Calculated properties

(0001)-oriented ruthenium with 15.9 × 10¹⁴ chlorine atoms/cm² added to its bare surface, recoil ejection of Cl from the surface, chlorine at the very top of the slab, attached through 1 Cl–Ru bond, recoiling perpendicularly outward, 0 K, 0.76 nm² cell | r²SCAN (remark: this method missed its lab check on differences between elements' cohesive energies) | unrelaxed removal energy of neutral Cl (all atoms fixed) 2.71 eV
Mo/Os(0001) (single adatom, B step, triangular microfacet) | r2SCAN+rVV10 (remark: this method missed its lab check on metal adatoms) | ΔE_ads at the bottom of the step, from the free atom (negative for exothermic adsorption) -5.665 eV
β-gallium oxide, C_O–Ge_Ga, charge 0, spin 1/2, on the Ga site with 4 O at a mean 1.84 Å and the O site with 3 Ga at a mean 1.87 Å, about C1 symmetry, nucleus: Ga with 3 O at 1.85 to 1.90 Å and 1 C at 1.89 Å, 1.89 Å from the atom with the most spin | HSE06 (remark: the isotropic part lacks core polarization) | isotropic hyperfine parameter a(⁶⁹Ga) -170 MHz | ⁶⁹Ga anisotropic hyperfine parameter b (A∥ = a + 2b) 5.43 MHz
hydroxylated wurtzite ZnO(0001) (5.6 bridging OH/nm²), adsorbed product of the step O-InEt2* + H2O → O-InEt(OH)* + C2H6 (earlier: InEt3 binds at O-H and loses Et as C2H6), surface coverage 0.92 nm⁻² | r2SCAN on r2SCAN+rVV10 geometries (remark: the slab has an unscreened polarization field; the product may have lower forms) | adsorbate-induced vacuum level shift relative to the adsorbate-free surface 0.71 eV
tetragonal SrTiO3 (space group I4/mcm), Re on Ti's site, charge +1, spin 1, about C1 symmetry, nucleus: O with 1 Re at 1.94 Å, 1 Ti at 2.02 Å and 2 Sr at 2.69 to 2.79 Å, 1.94 Å from the atom with the most spin | r2SCAN on HSE06 geometries (remark: some of the distortion may be the host's own) | eQV_zz/h at the ¹⁷O nucleus -2.15 MHz | integrated spin magnetization in the atom's Voronoi volume 0.061 electrons
the aqueous conversion of [Te(C6H4O2)(OH)2] (seesaw, singlet, ligand bound by 2 phenolic O) to [Te(C6H4O2)(OH)2(H2O)] (square pyramidal, singlet, ligand bound by 2 phenolic O), balanced by liquid water; ligand, in any protonation state: catecholate | r2SCAN-D4/SMD//B3LYP-D4 with no outer waters (remark: not checked against measurements) | standard-state Gibbs free energy change (25 °C) 6.2 kJ/mol
monoclinic zirconia, Cl_O–Si_Zr, charge 0, spin 1/2, on the O site with 3 Zr at a mean 2.09 Å, about C1 symmetry, nucleus: Zr with 7 O at 2.05 to 2.31 Å, 3.3 Å from the atom with the most spin | HSE06 (remark: hardly checked against measurements for such a metal; this charge is never the stable one; the orbital term is left out, and may be large; the isotropic part lacks core polarization) | axial hyperfine parameter b of ⁹¹Zr (defined by A∥ = a + 2b) -1.17 MHz
orthorhombic perovskite lead zirconate (space group Pbam, No. 55), B_Zr defect, Δμi = 0 for all elements, relative to the elemental phases | HSE06 (remark: an unsure finite-size correction; a hybrid suits this metal reservoir poorly; not checked against measurements) | defect formation energy of the -5 charge state for EF at the valence band edge 20.95 eV